At the PBEsol+D3(BJ) level, MgLi$_2$SiS$_4$ (Ama2, orthorhombic) (remark: doubtful: it includes the strain energy of another functional's geometry) shows a ΔE relative to the I$\bar{4}$2m configuration of 193.2 meV atom⁻¹.
According to r²SCAN, Ga4SnSb2Te (Fmm2) (Fmm2 order) has a ΔE relative to the I$\bar{4}$2m configuration of 15.33 meV atom⁻¹.
According to GGA-PBEsol, NaMg$_2$InSe$_4$ (Aem2, orthorhombic) has a ΔE relative to the I$\bar{4}$2m configuration of 21.11 meV atom⁻¹.
At the GGA-PBEsol level, NaHg$_2$GaS$_4$ (Ama2, orthorhombic) shows a ΔE relative to the I$\bar{4}$2m configuration of 39.16 meV atom⁻¹.
At the r2SCAN+rVV10 level, Zn2CuGaSe4 (Pmm2) (remark: doubtful: it includes the strain energy of another functional's geometry) shows a ΔE relative to the I$\bar{4}$2m configuration of 40.69 meV atom⁻¹.
According to B1WC, Cu$_2$InGaTe$_4$ (Pmm2, orthorhombic) (remark: doubtful: it includes the strain energy of another functional's geometry) has a ΔE relative to the I$\bar{4}$2m configuration of 3.431 meV atom⁻¹.
At the r²SCAN level, MgGa$_2$SiAs$_4$ (C2, monoclinic) shows a ΔE relative to the I$\bar{4}$2m configuration of 22.82 meV atom⁻¹.
At the HSE level, CuGa2Te4 (Ama2) (remark: doubtful: it includes the strain energy of another functional's geometry) shows a ΔE relative to the I$\bar{4}$2m configuration of 4.605 meV atom⁻¹.
According to GGA-PBEsol, MgHg$_2$ZnSe$_4$ (Ama2, orthorhombic) has a ΔE relative to the I$\bar{4}$2m configuration of 9.716 meV atom⁻¹.
According to Stillinger-Weber (force field), CdHg$_3$S$_4$ (Pc, monoclinic) has a ΔE relative to the I$\bar{4}$2m configuration of 0.010 meV atom⁻¹.
According to HSE, Sr4Ru2CoNiSi4 (P1) (remark: doubtful: it includes the strain energy of another functional's geometry) has a ΔE relative to the I$\bar{4}$2m configuration of 7.047 meV atom⁻¹.
According to GGA-PBEsol, MgCdHg$_2$Se$_4$ (Amm2, orthorhombic) has a ΔE relative to the I$\bar{4}$2m configuration of 0.136 meV atom⁻¹.
According to optPBE-vdW, MgAgZn$_2$Se$_4$ (P1, triclinic) (remark: doubtful: it includes the strain energy of another functional's geometry) has a ΔE relative to the I$\bar{4}$2m configuration of -7.350 meV atom⁻¹.
According to mBEEF, BeCu2ZrS4 (P1) (remark: doubtful: it includes the strain energy of another functional's geometry) has a ΔE relative to the I$\bar{4}$2m configuration of -4.167 meV atom⁻¹.
At the PET-OMat-S (machine-learned potential) level, In$_3$AlSb$_4$ (Amm2, orthorhombic) shows a ΔE relative to the I$\bar{4}$2m configuration of 7.198 meV atom⁻¹.
According to revPBE0, Cu$_2$CdSnTe$_4$ (I$\bar{4}$, tetragonal) (remark: doubtful: it includes the strain energy of another functional's geometry) has a ΔE relative to the I$\bar{4}$2m configuration of 8.420 meV atom⁻¹.
At the vdW-DF-C09 level, NaCuIn2Se4 (C2) shows a ΔE relative to the I$\bar{4}$2m configuration of -4.965 meV atom⁻¹.
According to HISS, Li$_2$HgSiSe$_4$ (Aem2, orthorhombic) (remark: doubtful: it includes the strain energy of another functional's geometry) has a ΔE relative to the I$\bar{4}$2m configuration of -0.567 meV atom⁻¹.
At the HSE level, AgFe$_2$GaTe$_4$ (P1, triclinic) (remark: not the ground state; doubtful: it includes the strain energy of another functional's geometry) shows a ΔE relative to the I$\bar{4}$2m configuration of 13.08 meV atom⁻¹.
At the HSE level, HfTiTl$_4$Al$_6$ (Pmm2, orthorhombic) (remark: doubtful: it includes the strain energy of another functional's geometry) shows a ΔE relative to the I$\bar{4}$2m configuration of -0.699 meV atom⁻¹.
According to r²SCAN, MnFe$_3$N$_4$ (Pc, monoclinic) has a ΔE relative to the I$\bar{4}$2m configuration of -0.718 meV atom⁻¹.
According to r²SCAN, Be$_2$CuScTe$_4$ (C2, monoclinic) has a ΔE relative to the I$\bar{4}$2m configuration of -10.88 meV atom⁻¹.
At the HSE level, PdSn$_3$P$_4$ (Pc, monoclinic) (remark: doubtful: it includes the strain energy of another functional's geometry) shows a ΔE relative to the I$\bar{4}$2m configuration of 64.77 meV atom⁻¹.
At the B1WC level, NaCd2InS4 (Pmm2) (remark: doubtful: it includes the strain energy of another functional's geometry) shows a ΔE relative to the I$\bar{4}$2m configuration of 54.08 meV atom⁻¹.